Calculated properties

crystal & space group & system & theory & remark & result & measured \\
\hline
trigonal WTeMoO9 & No. 156 & - & PBE & doubtful & hole effective mass (harmonic mean over directions) 1.564 m₀ & - \\
pyrophanite (MnTiO3) & R-3 & - & PBEsol & - & cell parameter a 5.078 Å; c lattice constant 14.09 Å & a = 5.126 Å (ilmenite) \\
orthorhombic ordered Hf0.5Zr0.5Si & No. 31 & (100) facet, 5.6 Å thick & PBE & - & vacuum work function 3.8 eV & - \\
HgSnN2 & P3m1 & (11-20) surface, 7.1 Å film & PBEsol & - & mean nearest-neighbor separation 2.073 Å; distance between the top and bottom atomic planes of the slab 6.095 Å; separation of the closest pair of atoms 1.977 Å & - \\
YAlO3 & R-3c & - & PBE & - & E_f -3.3 eV atom⁻¹ & YAlO3 (perovskite, Pnma): formation enthalpy = -1813.4 kJ/mol (298 K) \\
cubic MnBe3 & No. 221 & (111) facet, 5.6 Å thick & PBEsol & - & vacuum work function 5.2 eV & - \\
orthorhombic SbNbTe4 & No. 31 & - & LDA & - & average DOS within approximately ±0.4 eV of the Fermi level 0.540 states/eV per atom & - \\
trigonal GaAgO2 & No. 156 & - & PBE & doubtful & average DOS within approximately ±0.2 eV of the Fermi level 0.157 states/eV per atom & - \\
tetragonal ordered Mg0.5Zn0.5F2 & No. 113 & - & PBE & - & bulk modulus B0 96 GPa & - \\
LaSc2RuO6 & R3 & - & HSEsol & - & calculated gap between the highest occupied and lowest unoccupied levels 0.169 eV; largest local magnetic moment (spin contribution) 0.850 μB & - \\
monoclinic ordered Si0.25Ge0.75O2 & No. 5 & neutral missing O atom (site 4 of 4), 24-atom supercell, referenced to the pure elements & PBE+D3(BJ) & - & formation enthalpy 3.8 eV & - \\
monoclinic As4P3I3 & No. 8 & freestanding sheet, 1L & PBE+D4 & doubtful: it includes the strain energy of another functional's geometry & E_f 0.0 eV atom⁻¹ & - \\